Rb2SrP2O7 in C2/c, n-type carriers
functional: HSE06 + SOC
900 K Seebeck coefficient when doped to 1e+18 carriers per cubic centimeter: -542 μV K⁻¹
900 K Seebeck coefficient when doped to 1e+19 carriers per cubic centimeter: -345 μV K⁻¹
900 K Seebeck coefficient when doped to 1e+20 carriers per cubic centimeter: -159 μV K⁻¹